Computed values

[r2SCAN+rVV10] MgScNi(10-10) surface (P-62m), 6.1 Å slab: specific surface energy = 1.50 J m⁻²
[BEEF-vdW] AuCu3 (Pmmm): N(E) within ~0.4 eV of EF = 0.285 states/eV per atom
[DFT-LDA] RhZn7 (Fm-3m), Rh_{Zn} (q = 0) center (next to 12 Zn), 32-site supercell, μ_Rh at the Rh-rich limit (remark: doubtful: it includes the strain energy of another functional's geometry): defect formation energy = -1.25 eV
[HSE] V2Co2Zn (P4/mbm): N(E) within ~0.4 eV of EF = 0.415 states/eV per atom